Calculated properties

Within HSE06, zinc-blende AlP (sheared by +4.5% between the [110] and [001] axes) is found to have a calculated E_g (direct) of 3.840 eV. Measurements on unstrained AlP (F-43m) find a smallest direct gap of 3.62 eV. Within PBEsol+D3(BJ), MgSb4O8 in No. 2 (in the MgBi4O8 lattice) is found to have a calculated E_g (direct) of 1.791 eV. NBrCl in P-1 (+0.8% biaxial strain in the (100) plane) was studied in HSE06+D3, where its calculated E_g (direct) equals 3.281 eV. Sn3S5Se in No. 157 (+0.75% biaxial strain parallel to (0001)) was studied in LDA, where its calculated E_g (direct) equals 1.283 eV. orthorhombic perovskite BiInO3 in No. 33 (+2.4% (001) biaxial strain, out-of-plane dimension fixed) was studied in PBEsol, where its calculated E_g (direct) equals 2.777 eV. LiThNS in No. 166 (in the LiThNSe lattice) was studied in HSE06, where its calculated E_g (direct) equals 2.950 eV. In8P4As3Sb in No. 156 was studied in HISS+SOC (remark: doubtful: the gap is so narrow that the bands may be crossed or inverted), where its calculated E_g (direct) equals 0.143 eV. Cd2STe in No. 122 was studied in DD-r²SCANH, where its calculated E_g (direct) equals 1.930 eV. Within PBEsol+D3(BJ), LaCuO2 in No. 194 (+1% biaxial strain parallel to (0001)) is found to have a calculated E_g (direct) of 2.352 eV. Within HSE06, ThCdNAs in R-3m is found to have a calculated E_g (direct) of 1.318 eV. N2SeS2O2 in No. 15 (1 GPa) was studied in HSE06+D3(BJ), where its calculated E_g (direct) equals 2.401 eV. Within revM06, Al2PSb in R3m (at 2 GPa) is found to have a calculated E_g (direct) of 2.424 eV. Within DD-PBE0, MgCd3S4 in P-43m (-0.8% biaxial strain in the (001) plane) is found to have a calculated E_g (direct) of 2.969 eV. Within DSH, FrLiZnTeSe in No. 20 is found to have a calculated E_g (direct) of 3.166 eV. Sr2MgO2ClBr in No. 107 was studied in r²SCAN, where its calculated E_g (direct) equals 4.778 eV. Within HSE06, In3AlN4 in R3m is found to have a calculated E_g (direct) of 1.133 eV.